{"formula": "Br-covered Si(111)", "case": "reaction H2(g) + Br* → H* + HBr(g) (exchange with a surface group; the two bonds swap partners) at a surface Si atom, 1.15 nm² cell", "xc": "r2SCAN+rVV10", "ΔZPE‡ (transition state minus adsorbed state) [eV]": -0.09, "zero-point energy correction to the transition-state energy relative to the separated reactants [eV]": 0.06, "zero-point vibrational energy (ZPVE) correction to the reaction energy between separated reactants and separated products [eV]": 0.07}
{"formula": "α-cristobalite SiO2(101) surface with a single-silanol density of 4.9 nm⁻²", "case": "reaction O-H* + SiMe3Cl + NMe3 → O-SiMe3* + NMe3·HCl (first ligand exchange), 1.63 nm² cell", "xc": "r2SCAN+rVV10", "remark": "the relay never takes the proton", "ΔZPE‡ (transition state minus adsorbed state) [eV]": -0.02, "zero-point energy correction to the transition-state energy relative to the separated reactants [eV]": -0.01}
{"formula": "clean Ge(001)-2×1 whose outermost atomic layer is Si", "case": "reaction Si2H6(g) → Si2H5* + H* (dissociative adsorption) at the two atoms of one dimer (bare Si and bare Si), 2.56 nm² cell", "xc": "r2SCAN+rVV10", "ΔZPE‡ (transition state minus adsorbed state) [eV]": -0.03, "zero-point energy correction to the transition-state energy relative to the separated reactants [eV]": -0.01, "change in zero-point energy on adsorption, before reaction [eV]": 0.02, "ΔE_ZPE of the product state, referenced to the separated reactants [eV]": 0.04}